Formula, Space group, System, Theory, Remark, Result, measured
beta-NiAs₂(001) surface, -, 8.9-Å-thick slab, r2SCAN+rVV10, doubtful: it includes the strain energy of another functional's geometry, surface formation energy 1.37 J m⁻², -
ordered CuAl₀.₅In₀.₅F₄, #71, -, SevenNet-l3i5 (machine-learned potential), -, maximum phonon frequency at Γ (simulation cell) 525.7 cm⁻¹, -
Cd(001) surface, #139, 13.1-Å-thick slab, r2SCAN+rVV10, -, work function Φ 3.89 eV, Cd (P63/mmc): work function 4.04 eV (mean of literature values)
Pt1 Si2 Ti1, #26, -, DFT-PBE, -, enthalpy of formation -0.51 eV atom⁻¹, -
rock-salt HfC, -, -, SCAN, -, average DOS within approximately ±0.2 eV of the Fermi level 0.123 states/eV per atom, -
Pt1 S1 Se2 Sn1 Te1, -, "neutral missing Te atom (v(Te)) in a sheet, relative to the pure elements, supercell of 36 atoms", DFT-PBEsol, -, E_form 1.63 eV, -
C1 Ge1 Si1 Sn1, #160, "neutral Sn-on-Ge antisite defect (Sn(Ge)), -2% biaxial epitaxial strain on (0001) (ordered-phase indexing), 28-atom simulation cell, elemental phases as reference", DFT (LDA), doubtful: it includes the strain energy of another functional's geometry, E_form 0.91 eV, -
Al1 Co2 Pb2(101̄0) surface, #164, 6.9-Å-thick slab, DFT (LDA), -, average DOS within approximately ±0.2 eV of the Fermi level 0.998 states/eV per atom, -
rock-salt PbTe, -, -, DFT (LDA), -, theoretical smallest direct gap 0.691 eV, "smallest direct gap 0.32 eV (rocksalt, 300 K, direct)"
ordered W₀.₅Mo₀.₅Te₀.₅S₁.₅, -, nanosheet, DFT-PBE, -, mixing energy relative to isostructural WMoTe₄ and WMoS₄ sheets -36.39 meV/atom, -
N1 Zr1, #194, -, DFT-PBEsol, -, enthalpy of formation -1.60 eV atom⁻¹, "N1 Zr1 (Fm-3m): formation enthalpy -355.28 kJ/mol, or -1.8411 eV/atom (298 K)"
Al2 In1 N3, #8, -, DFT-PBEsol, -, "density 4.847 g cm⁻³; average nearest-neighbor distance ⟨d_NN⟩ 1.927 Å; a-axis lattice constant 16.93 Å; b lattice parameter 3.233 Å; length of lattice vector c 5.278 Å; ∠(a, c) of the conventional cell 90.26 degrees", -
Ge2 Se3 Sn1(112̄0) surface, #156, 6.0-Å-thick slab, hybrid DFT (HSE06), -, theoretical smallest direct gap 1.073 eV, -
C3 Mo1 Si2(010) surface, #44, 4.8-Å-thick slab, DFT-PBE, -, work function Φ 5.32 eV, -
Ge3Si3N8, P-6, "neutral Si-on-N antisite (next to 2 Ge and 1 Si), 28-atom cell, from the pure elements", MACE-MPA-0 (machine-learned potential), -, E_form 5.10 eV, -
Fe4 Gd1 Sc1, #216, "Zr substitutional on Sc (Zr(Sc)), 1 in every 4 substituted", DFT-PBEsol, not the ground state, average DOS within approximately ±0.4 eV of the Fermi level 1.040 states/eV per atom; spin polarization near the Fermi level -19.46 %; total spin magnetic moment of the cell 50.96 μ_B; largest on-site spin moment 6.646 μ_B, -